[B2GP-PLYP-D3(BJ)//ωB97X-D3(BJ)] gas-phase dissociative ionization e⁻ + Ge(OH)(dmap) → Ge(OH) + dmap⁺ (rearranged) + 2 e⁻, dmap: 1-dimethylamino-2-propoxo (remark: not checked against measurements): thermodynamic threshold (T = 0 K) = 9.30 eV
[r2SCAN meta-GGA] non-crystalline In–Ga–Zn oxide with [In]:[Ga]:[Zn] = 2:1:2, O atom (bonded to 3 In and 1 Zn; 3.33 Å from the defect) at an O vacancy (charge 0; the missing O was bonded to 1 In, 1 Ga and 2 Zn; nearest metals Zn at 1.5 Å, Ga at 1.7 Å, In at 1.9 Å, Zn at 2.6 Å and Zn at 3.6 Å) (remark: not checked against measurements; a learned potential made the glass; with the core hole its sign may differ): O 1s XPS binding energy shift (initial-state approximation) referenced to the mean of all O sites in the defect-free film = 0.29 eV, initial-state contribution to the O 1s binding energy shift, referenced to the same atom with no defect present = -0.07 eV